compound; space group; theory; remark; mean distance d_avg of the 4 nearest atoms from the Hg site [angstrom]
ordered HgSe0.5Te0.5; Cm, #8; r2SCAN; -; 2.767
ordered HgGeAs1.5P0.5; C2, #5; r2SCAN; doubtful; 2.624